Q: What does optB88-vdW give for Au2HgSnSSe3 (Cm)?
A: The formation energy is -0.14 eV/atom.

Q: What does PBEsol give for Ta2NbMo3 (I4/mmm) (I4/mmm ordering, 56% unlike pairs)?
A: The formation energy is -0.17 eV/atom.

Task: estimate the PET-MAD-S 1.6 (machine-learned potential) result for Hg2SnSiAs4 (I-42m) (remark: without LO-TO splitting).
Answer: highest zone-center phonon frequency 368 cm-1

Task: estimate the r2SCAN result for PdAu6Sn (I4/mmm).
Answer: density 16.52 g/cm³, mean distance to the nearest neighbour 2.888 Å, lattice constant a 4.084 Å, lattice constant c 16.96 Å and mean distance from the Sn site to its 12 nearest neighbours 2.926 Å

Q: What does PBEsol give for Sb4Te3 (R-3m) (sheared by +5.4% between the [11-20] and [0001] axes)?
A: The energy relative to the unstrained cell is 12.15 meV/atom and the shear stress is 2.290 GPa.

Task: estimate the r2SCAN result for Al3B3N3SbP2 (P31m) (-0.75% biaxial strain in the (0001) plane).
Answer: onset of strong absorption (10 per μm) 2.859 eV, reflectance at 589 nm 25.88 %, refractive index at 589 nm 3.068, extinction coefficient at 589 nm 0.081, refractive index at 193 nm 2.496 and extinction coefficient at 193 nm 1.454

Task: estimate the r2SCAN result for KNaLiNiO2 (I-4m2).
Answer: volume 14.6 Å³/atom

Q: What does LDA give for LaFe2Si (P6_3/mmc) (remark: doubtful: it includes the strain energy of another functional's geometry)?
A: The formation energy is -0.37 eV/atom.